Simulation summary

Si2N2O (disilicon dinitride oxide) (Cmc2_1), O monovacancy, charge +1, spin 1/2, about Cs symmetry, nucleus: N with 3 Si at 1.69 to 1.75 Å, 1.69 Å from the atom with the most spin, mean of 2 alike, the higher in isotropic coupling's size of 2 such by PBEsol on HSE06 geometries (remark: this charge is never the stable one) => isotropic hyperfine parameter A_iso of ¹⁴N 12.3 MHz, ¹⁴N anisotropic hyperfine constant b (A∥ = a + 2b) 2.77 MHz, quadrupolar coupling constant C_Q for nitrogen-14 -1.82 MHz, net spin within the atom's Voronoi cell 0.056 electrons